Calculated properties

orthorhombic Al8N2P4SbAs [No. 38] | HSE (remark: doubtful: it includes the strain energy of another functional's geometry) | enthalpy of mixing ΔH_mix from the Pmm2 end members Al4NP2As and Al4NP2Sb: 5.472 meV/atom